{"compound": "clean, fully strained Si0.75Ge0.25(001)-2×1, lattice-matched in plane to Si (strain −1.0%)", "system": "reaction SiH4(g) → SiH3* + H* (dissociative adsorption; SiH3 goes to the Ge atom and H to the Si atom) at the two atoms of one dimer (bare Si and bare Ge), 2.36 nm² cell", "method": "RPBE//r2SCAN+rVV10", "remark": "r2SCAN+rVV10 missed its lab check on barriers; one random arrangement of the alloy", "activation barrier (from the adsorbed state) [eV]": 0.32, "transition-state energy (relative to the separated reactants) [eV]": 0.50, "reverse barrier [eV]": 1.73, "overall barrier (largest rise from any state to a later one) [eV]": 0.50}
{"compound": "H-terminated Si(111) (one H per surface Si atom)", "system": "etch step (*Si)3Si• + HCl(g) → (*Si)3SiCl + H(g) (the dangling bond taking Cl from HCl), 1.15 nm² cell", "method": "HSE06-D3(BJ)//r2SCAN+rVV10", "remark": "this method missed its lab check on barriers; semilocal DFT tends to lower or remove radicals' barriers", "activation barrier (from the adsorbed state) [eV]": 0.85, "transition-state energy (relative to the separated reactants) [eV]": 0.61, "reverse barrier (from the adsorbed products) [eV]": 0.36}
{"compound": "methylated amorphous SiO2 (a model of SiOCH), with 2.8 Si-CH3 and 1.4 OH per nm², carrying the product of O-H* + Ru(EtCp)(dmpd) → O-Ru(EtCp)* + Hdmpd", "system": "reaction Ru(EtCp)* + H2 → RuH* + EtCpH, 1.45 nm² cell", "method": "optB88-vdW//r2SCAN+rVV10", "remark": "not checked against measurements; from a constrained structure, not a true saddle; one patch of a glass that a learned potential made; the precursor's own reaction is doubtful; the slab may have a lower form", "activation barrier (from the adsorbed state) [eV]": 0.82, "transition-state energy (relative to the separated reactants) [eV]": 0.44}
{"compound": "bare TiN(100)", "system": "reaction AlMe2(OiPr) → AlMe(OiPr)* + Me* (AlMe2(OiPr) = isopropoxodimethylaluminium), 1.16 nm² cell", "method": "rev-vdW-DF2//r2SCAN+rVV10", "remark": "r2SCAN+rVV10 missed its lab check on barriers", "activation barrier (from the adsorbed state) [eV]": 1.95, "transition-state energy (relative to the separated reactants) [eV]": -0.49}
{"compound": "amorphous SiCN:H dielectric whose H atomic fraction is 39% (represented by Si36N22C28H54)", "system": "reaction Si-N + CH3OH → Si-OCH3 + H-N of one molecule with one Si-N bond, at the bond with the lowest transition state found", "method": "r2SCAN+rVV10", "remark": "barely checked against measurements; the glass is a bond-switching model; probably about 0.2 eV too low, to judge by coupled cluster on molecules; the attacked bond doesn't fully break", "activation barrier (from the molecule's lowest state beside the bond) [eV]": 0.92}
{"compound": "OH- and H-covered (10-10) face of AlN (one OH on each topmost aluminum, one H on each topmost nitrogen)", "system": "etch step *Al + *OH + HF(g) → *Al-F + H2O(g) (HF turning OH into H2O), 0.93 nm² cell", "method": "HSE06-D3(BJ)//r2SCAN+rVV10", "remark": "not checked against measurements; the surface is metastable, as it has a lower form", "activation barrier (from the adsorbed state) [eV]": 0.37, "transition-state energy (relative to the separated reactants) [eV]": -0.36, "reverse barrier (from the adsorbed products) [eV]": 0.36, "overall barrier (largest rise from any state to a later one, desorption included) [eV]": 0.37}
{"compound": "amorphous Y2Si2O7", "system": "reaction Si-O + H2O → Si-OH + H-O of one molecule with one Si-O bond, at the bond with the lowest transition state found", "method": "r2SCAN on r2SCAN+rVV10 geometries", "remark": "barely checked against measurements; a learned potential made the glass; probably about 0.2 eV too low, to judge by coupled cluster on molecules; the search is unsure in glasses with a metal; the molecule may have easier ways to react; the attacked bond doesn't fully break; a higher saddle may lie on the way; includes the molecule's move from another atom, where it may react more easily", "activation barrier (from the molecule's lowest state beside the bond) [eV]": 1.05}
{"compound": "a-Si3N4 surface at coverages of 4.3 nm⁻² for NH2 and 4.3 nm⁻² for NH", "system": "etch step (*N)Si(OH)3 + H2O(g) → *NH + Si(OH)4(g) (H2O breaking the last Si-N back bond; once the site has reacted with 2 H2O), at the Si that starts bonded to O at 1.62, O at 1.64, O at 1.64 and N at 1.75 Å, whose 1.75 Å bond breaks, 1.16 nm² cell", "method": "HSE06-D3(BJ)//r2SCAN+rVV10 with a CCSD(T) cluster correction", "remark": "r2SCAN+rVV10 missed its lab check on barriers; its edge-sharing tetrahedra may be unusually reactive; one patch of a glass that a learned potential made; one site of one small amorphous model; the surface is metastable, as it has a lower form", "activation barrier (from the adsorbed state) [eV]": 1.79, "transition-state energy (relative to the separated reactants) [eV]": 1.33, "reverse barrier (from the adsorbed products) [eV]": 2.38}
{"compound": "hydroxylated monoclinic HfO2(-111) surface with terminal and bridging OH densities of 2.3 and 2.3 nm⁻², respectively", "system": "reaction OH* + EtSH → SEt* + H2O (surface group's replacement), 1.31 nm² cell", "method": "RPBE//r2SCAN+rVV10", "remark": "not checked against measurements; the barrier may be largely the molecule's release from another site", "activation barrier (from the adsorbed state) [eV]": 0.34, "transition-state energy (relative to the separated reactants) [eV]": 0.27, "reverse barrier (from the adsorbed products) [eV]": 0.27, "overall barrier (largest rise from any state to a later one, desorption included) [eV]": 0.48}
{"compound": "(010)-oriented β-Ga2O3 with a hydroxylated surface, 5.8 terminal and 5.8 bridge-bonded OH per nm²", "system": "reaction O-H* + MgCp2 → O-Mg(C5H5)* + CpH (first ligand exchange), 1.37 nm² cell", "method": "rev-vdW-DF2//r2SCAN+rVV10", "remark": "r2SCAN+rVV10 missed its lab check on barriers; a higher saddle may lie on the way", "activation barrier (from the adsorbed state) [eV]": 0.20, "transition-state energy (relative to the separated reactants) [eV]": -1.22, "reverse barrier (from the adsorbed products) [eV]": 0.62, "overall barrier (largest rise from any state to a later one, desorption included) [eV]": 0.59}
{"compound": "hydrogen-terminated Si(001)-2×1 surface", "system": "reaction H* + H* → H2(g) (recombinative desorption) at the two atoms of one dimer (Ge-H and Ge-H), 2.36 nm² cell", "method": "ωB97M-V//r2SCAN+rVV10 with a CCSD(T) cluster correction", "remark": "r2SCAN+rVV10 missed its lab check on barriers", "activation barrier [eV]": 2.55, "reverse barrier (from the adsorbed products) [eV]": 1.01}
{"compound": "amorphous Si2N2O with 1.7 NH2, 3.4 OH and 3.4 NH per nm²", "system": "reaction O-H* + Ru(tmm)(CO)3 → O-Ru(CO)3(tmm·H)* (Ru(tmm)(CO)3 = tricarbonyl(trimethylenemethane)ruthenium), 1.18 nm² cell", "method": "rev-vdW-DF2//r2SCAN+rVV10", "remark": "r2SCAN+rVV10 missed its lab check on barriers; its edge-sharing tetrahedra may be unusually reactive; one patch of a glass that a learned potential made; the slab has a lower form", "activation barrier (from the adsorbed state) [eV]": 1.04, "transition-state energy (relative to the separated reactants) [eV]": 0.41}
{"compound": "bare (0001) face of cobalt", "system": "reaction MoCp2H2 → C10H11Mo* + H* (by C-H scission; MoCp2H2 = bis(cyclopentadienyl)dihydridomolybdenum), 0.84 nm² cell", "method": "RPBE//r2SCAN+rVV10", "remark": "r2SCAN+rVV10 missed its lab check on barriers; a higher saddle may lie on the way; crowded by its periodic images; the adsorbed molecule has a nearly broken bond", "activation barrier (from the adsorbed state) [eV]": 0.44}
{"compound": "amorphous WO3 with 4.1 OH per nm² (a model of tungsten's native oxide)", "system": "reaction Ru(EtCp)2 → C14H17Ru* + H* (by C-H scission; Ru(EtCp)2 = bis(ethylcyclopentadienyl)ruthenium), 1.46 nm² cell", "method": "HSE06-D3(BJ)//r2SCAN+rVV10", "remark": "r2SCAN+rVV10 missed its lab check on barriers; a higher saddle may lie on the way; an unconfirmed saddle; one patch of a glass that a learned potential made", "activation barrier (from the adsorbed state) [eV]": 1.76}
{"compound": "H-covered GaN(000-1)", "system": "reaction H* + H* → H2(g) (recombinative desorption) at two neighbouring top atoms (N-H and N-H), H on three top atoms in four, 1.05 nm² cell", "method": "rev-vdW-DF2//r2SCAN+rVV10", "remark": "r2SCAN+rVV10 missed its lab check on barriers; a lower path may exist; a spin crossing wasn't calculated; an unconfirmed saddle; its electronic state is in doubt", "activation barrier [eV]": 5.11, "reverse barrier (from the adsorbed products) [eV]": 0.38}
{"compound": "bare C54-TiSi2(001) slab", "system": "reaction RuCpEt(CO)2 → Ru(C5H5)(CO)2* + Et* (RuCpEt(CO)2 = dicarbonyl(cyclopentadienyl)(ethyl)ruthenium), 1.57 nm² cell", "method": "rev-vdW-DF2//r2SCAN+rVV10", "remark": "r2SCAN+rVV10 missed its lab check on barriers; a higher saddle may lie on the way; includes a rearrangement of the surface; the adsorbed molecule has a nearly broken bond; the slab has a lower form", "activation barrier (from the adsorbed state) [eV]": 1.15}
{"compound": "hydroxyl-covered α-Al2O3(0001) surface bearing 15.3 bridging OH groups nm⁻²", "system": "reaction O-H* + AlMe2Cl → O-AlMeCl* + CH4 (first ligand exchange), 1.37 nm² cell", "method": "rev-vdW-DF2//r2SCAN+rVV10", "remark": "r2SCAN+rVV10 missed its lab check on barriers", "activation barrier (from the adsorbed state) [eV]": 0.59, "transition-state energy (relative to the separated reactants) [eV]": -1.20, "reverse barrier (from the adsorbed products) [eV]": 1.41}
{"compound": "bare W(110)", "system": "reaction MoCl5 → MoCl4* + Cl* at a full inhibitor layer of methanesulfonic acid (bound by MeSO3H → CH3SO3* + ½ H2; 6.1 per nm²), 1.48 nm² cell", "method": "rev-vdW-DF2//r2SCAN+rVV10", "remark": "not checked against measurements; from a constrained structure, not a true saddle; the adsorbed precursor is ionized, so this holds only at about one per cell", "activation barrier (from the adsorbed state) [eV]": 4.62}
{"compound": "otherwise clean GaN(10-10), with one Al atom in the nearest like top site that isn't bonded to the site", "system": "reaction H* + H* → H2(g) (recombinative desorption) at two bonded surface atoms (Ga-H and N-H), 1.32 nm² cell", "method": "r2SCAN+rVV10", "remark": "this method missed its lab check on barriers", "activation barrier [eV]": 2.48, "reverse barrier (from the adsorbed products) [eV]": 0.70}
{"compound": "Ge(100)-(2×1):H with one H per dimer atom", "system": "etch step (*Ge)2(*GeH)GeH + H2O(g) + H2O(g) → (*Ge)2GeH(OH) + *GeH2 + H2O(g) (H2O breaking the Ge-Ge dimer bond, with a second H2O as the proton's relay), 1.28 nm² cell", "method": "r2SCAN+rVV10", "remark": "this method missed its lab check on barriers", "activation barrier (from the adsorbed state) [eV]": 1.14, "transition-state energy (relative to the separated reactants) [eV]": 0.54, "reverse barrier (from the adsorbed products) [eV]": 0.89, "overall barrier (largest rise from any state to a later one, desorption included) [eV]": 1.14}
{"compound": "monoclinic ZrO2(-111), hydroxylated (4.5 bridging OH per nm²)", "system": "reaction O-H* + Hf(NEtMe)4 → O-Hf(NEtMe)3* + HNEtMe (Hf(NEtMe)4 = tetrakis(ethylmethylamido)hafnium), 1.33 nm² cell", "method": "rev-vdW-DF2//r2SCAN+rVV10", "remark": "r2SCAN+rVV10 missed its lab check on barriers; includes a rearrangement of the surface", "activation barrier (from the adsorbed state) [eV]": 0.28}
{"compound": "ZnF2(110) surface", "system": "ligand transfer F* + SiHCl(CH3)2 → Cl* + SiHF(CH3)2, which hands Cl to a top Zn atom (originally bonded to 5 F), 1.65 nm² cell", "method": "ωB97M-V//r2SCAN+rVV10", "remark": "r2SCAN+rVV10 missed its lab check on barriers", "activation barrier (from the adsorbed state) [eV]": 0.83, "transition-state energy (relative to the separated reactants) [eV]": -0.21, "reverse barrier (from the adsorbed products) [eV]": 0.83}